First-principles data

clean 2×1 Si(001) with all top-layer sites occupied by arsenic, reaction Sn (adatom) + As (top layer) → Sn (top layer) + As (adatom) (incorporation of an adatom), surface cell area 2.36 nm² / r2SCAN+rVV10 / average distance from the Sn adatom to its bonded host neighbors: 2.69 angstrom / mean Sn-host bond distance (Sn in the surface layer): 2.65 angstrom
clean GaN(0001) with a 2×2 Ga-adatom reconstruction, neutral Sn atom on Ga's site, surface cell area 1.05 nm² / r2SCAN+rVV10 (remark: includes a rearrangement of the surface; the polar slab has an unscreened field) / mean length of the Sn atom's bonds to the host (in an adatom's place): 2.70 Å
hydrogen-passivated germanium (111) surface, neutral Sn atom on Ge's site, surface cell area 1.25 nm² / r2SCAN+rVV10 / bond-averaged d(Sn–host) for Sn in the surface atomic layer: 2.58 angstrom / average bond length between Sn in the second atomic layer and its host neighbors: 2.58 angstrom / ⟨d(Sn–host)⟩ for Sn in atomic layer 3: 2.59 angstrom / mean length of the Sn atom's bonds to the host (in the fourth atomic layer): 2.58 Å / mean length of the Sn atom's bonds to the host (in the eighth atomic layer): 2.58 Å
2×1-reconstructed, hydrogen-passivated silicon (001) surface under −3.0% epitaxial strain, neutral Sn atom on Si's site, 2.22 nm² surface cell / r2SCAN+rVV10 / mean length of the Sn atom's bonds to the host (in the top atomic layer): 2.56 Å / mean length of the Sn atom's bonds to the host (in the second atomic layer): 2.54 Å / mean length of the Sn atom's bonds to the host (in the third atomic layer (between the dimer rows)): 2.52 Å / mean length of the Sn atom's bonds to the host (in the third atomic layer (under a dimer row)): 2.52 Å / mean length of the Sn atom's bonds to the host (in the fourth atomic layer (between the dimer rows)): 2.52 Å / mean length of the Sn atom's bonds to the host (in the fourth atomic layer (under a dimer row)): 2.49 Å
clean Si(001)-2×1, with its top layer of P, neutral Sn atom on Si's site, 2.36 nm² cell / r2SCAN+rVV10 / mean length of the Sn atom's bonds to the host (in the second atomic layer): 2.59 Å / mean length of the Sn atom's bonds to the host (in the third atomic layer (between the dimer rows)): 2.58 Å / mean length of the Sn atom's bonds to the host (in the fourth atomic layer (between the dimer rows)): 2.57 Å / mean length of the Sn atom's bonds to the host (in the fourth atomic layer (under a dimer row)): 2.50 Å / mean length of the Sn atom's bonds to the host (in the sixth atomic layer): 2.53 Å / mean length of the Sn atom's bonds to the host (in the ninth atomic layer): 2.53 Å